## V5NbC2N4 in Amm2
AM05 results
electronic DOS in a window of about ±0.4 eV centered on the Fermi energy: 0.355 states/eV per atom

## Rb2CaThO4 in P2/m
r²SCAN results
minimum optical phonon frequency ω_min at the Γ point (imaginary modes negative): 54.33 cm^-1
average high-frequency dielectric constant: 3.330
zero-frequency electronic refractive index (directional average): 1.825

## NiAs-type MgTe in P63/mmc, +3% biaxial strain in the (11-20) plane, other dimensions held
TASK results
calculated band gap E_g: 2.8 eV
experiment: unstrained MgTe (phase not stated): band gap = 3.49 eV

## LaRu2Ge2 in I4/mmm
PBEsol results
E_f: -0.7 eV per atom